First-principles data

AuNiSb [F-43m], neutral Sb vacancy, 24-atom cell, from the pure elements by DFT (r2SCAN) -> defect formation enthalpy ΔH$_f$ 2.38 eV
Al$_2$CoFe [P4/mmm], substitutional platinum impurity at the cobalt site, 1 of 8 replaced by DFT (r2SCAN) (remark: doubtful: it includes the strain energy of another functional's geometry) -> substitution energy -1.15 eV
Ga$_3$InPAs$_3$ [Pmm2], neutral phosphorus vacancy defect, 32-atom supercell by DFT-PBEsol (remark: doubtful: the moment doesn't fit the electron count, so bands are partly filled on this k-mesh) -> total magnetization of the cell 0.549 μB, highest spin magnetic moment among all atomic sites 0.050 μB
ScZrP2 [R-3m], Ti substituting for Zr, 1 in 7 by hybrid DFT (HSE06) -> DOS near E$_F$ (about ±0.4 eV) 0.316 states/eV per atom
Cu$_4$Ni$_2$Y, (101) film, ca. 8 Å thick, in the ordered crystal's own setting, outermost Cu sites occupied by Ag by DFT-PBEsol -> average nearest-neighbor distance 2.432 Å, out-of-plane distance between the outermost atoms 6.887 Å, substituent–host nearest-neighbor distance in the film 2.543 Å
Rh$_7$Y [Fm$\bar{3}$m], substitutional ruthenium impurity at the rhodium site (next to 12 Rh), 1 of 28 replaced by DFT (r2SCAN) -> DOS near E$_F$ (about ±0.4 eV) 0.962 states/eV per atom
ZnCdMg$_2$Te$_4$ [R3m] by MACE-MPA-0 (machine-learned potential) -> C$_{44}$ 11.07 GPa, Poisson's ratio from the Hill-averaged bulk and shear moduli 0.337, longitudinal wave velocity of the polycrystalline aggregate 3.474 km s⁻¹, polycrystalline transverse sound velocity 1.723 km s⁻¹, θ$_D$^el 178.0 K
SrAs(100) [Immm], thickness t = 13.7 Å by DFT-PBEsol -> surface energy γ 0.67 J/m2
Sn$_3$Co$_2$Fe$_2$Cu$_2$Ge [Pmm2] by DFT (r2SCAN) (remark: doubtful) -> formation energy from the elements 0.10 eV per atom
Al$_2$CoRu$_2$ [I4/mmm] by DFT (LDA) -> orbital magnetic moment of the most magnetic element 0.087 μB, Poisson's ratio from the Hill-averaged bulk and shear moduli 0.282, longitudinal wave velocity of the polycrystalline aggregate 6.562 km s⁻¹, polycrystalline transverse sound velocity 3.615 km s⁻¹, θ$_D$^el 513.4 K
TlCs$_4$Cl$_5$(110) [I4], thickness t = 15.1 Å by DFT (r2SCAN) -> EA 0.58 eV
InY$_2$N [R$\bar{3}$m], substitutional carbon impurity at the nitrogen site, 1 of 7 replaced by PET-MAD-S 1.6 (machine-learned potential) -> substitution energy 2.47 eV
Ni$_2$RuW$_2$Si$_4$(11$\bar{2}$0) [P3m1], thickness t = 5.9 Å by HISS -> E$_{vac}$ − E$_F$ 4.66 eV
Cd$_4$SeTe$_3$ [Pc] by hybrid DFT (HSE06) -> theoretical largest eigenvalue gap in the neighborhood of the Fermi level 1.405 eV, theoretical E$_{gap}$ (HOMO-LUMO) 1.405 eV
Al$_6$Cu$_7$(10$\bar{1}$1) [R$\bar{3}$m], thickness t = 12.4 Å by PET-OMat-S (machine-learned potential) -> surface energy γ 1.19 J/m2
Sr$_3$SiO$_5$ [P4/ncc], substitutional germanium impurity at the oxygen site (4-fold site), 1 of 20 replaced by r2SCAN+D3(BJ) -> theoretical largest eigenvalue gap in the neighborhood of the Fermi level 1.804 eV, theoretical E$_{gap}$ (HOMO-LUMO) 1.804 eV